* the gas-phase dissociation CuCl(NCMe) → Cu(NCMe) + Cl, NCMe: acetonitrile: PBE0-D3(BJ)//ωB97X-D3(BJ) (remark: not checked against measurements) bond cleavage energy at 0 K 5.04 eV
* HfClBr + Cl channel of gas-phase HfCl₂Br dissociation: B2GP-PLYP-D3(BJ)//ωB97X-D3(BJ) (remark: not checked against measurements) bond cleavage energy at 0 K 5.21 eV
* the gas-phase dissociation TaCl5(NH3) → TaCl4(NH3) + Cl: ωB97M-V//ωB97X-D3(BJ) (remark: not checked against measurements) bond cleavage energy at 0 K 3.64 eV
* the gas-phase dissociation ZrHF2 → ZrF2 + H: CCSD(T)//ωB97X-D3(BJ) (remark: not checked against measurements; a ground state's spin is unsure) bond cleavage energy at 0 K 3.25 eV
* CF₃CFCN + F channel of gas-phase C₂F₅CN dissociation, parent molecule: pentafluoropropionitrile: r2SCAN-D4//ωB97X-D3(BJ) (remark: not checked against measurements) bond cleavage energy at 0 K 4.30 eV
* gas-phase dissociation SnMeEt → SnEt + CH3: r2SCAN-D4//ωB97X-D3(BJ) (remark: not checked against measurements) bond cleavage energy at 0 K 2.17 eV
* the gas-phase dissociation ReI2 → ReI + I: B2GP-PLYP-D3(BJ)//ωB97X-D3(BJ) (remark: not checked against measurements; a ground state's spin is unsure) bond cleavage energy at 0 K 3.56 eV
* SiO(OH) + H channel of gas-phase Si(O)H(OH) dissociation: CCSD(T)//ωB97X-D3(BJ) (remark: not checked against measurements) bond cleavage energy at 0 K 3.77 eV
* the gas-phase dissociation NiCl2(NHMe2) → NiCl(NHMe2) + Cl: r2SCAN-D4//ωB97X-D3(BJ) (remark: not checked against measurements) bond cleavage energy at 0 K 3.71 eV
* the gas-phase dissociation Hthd → (CH3)3CC(OH)CHCO + tBu, parent molecule: 2,2,6,6-tetramethyl-3,5-heptanedione (enol): ωB97M-V//ωB97X-D3(BJ) (remark: not checked against measurements) bond cleavage energy at 0 K 3.58 eV
* WOI + I channel of gas-phase WOI₂ dissociation: B2GP-PLYP-D3(BJ)//ωB97X-D3(BJ) (remark: not checked against measurements) bond cleavage energy at 0 K 3.55 eV
* gas-phase dissociation RuCpCl(CO) → RuCl(CO) + Cp: B2GP-PLYP-D3(BJ)//ωB97X-D3(BJ) (remark: not checked against measurements; a ground state's spin is unsure) bond cleavage energy at 0 K 4.45 eV
* the gas-phase dissociation GeMe2(iPr) → GeMe2 + iPr: B2GP-PLYP-D3(BJ)//ωB97X-D3(BJ) (remark: not checked against measurements; a structure keeps a stray imaginary mode) bond cleavage energy at 0 K 1.80 eV
* Ti(OH) + F channel of gas-phase TiF(OH) dissociation: ωB97M-V//ωB97X-D3(BJ) (remark: not checked against measurements; a ground state's spin is unsure) bond cleavage energy at 0 K 6.57 eV
* gas-phase dissociation MoCp(NH2) → Mo(NH2) + Cp: B2GP-PLYP-D3(BJ)//ωB97X-D3(BJ) (remark: not checked against measurements; a structure keeps a stray imaginary mode) bond cleavage energy at 0 K 4.14 eV
* gas-phase atomization of FeI to Fe + I: r2SCAN-D4//ωB97X-D3(BJ) (remark: not checked against measurements; includes a large, rough spin-orbit shift; a ground state's spin is unsure) bond cleavage energy at 0 K 2.59 eV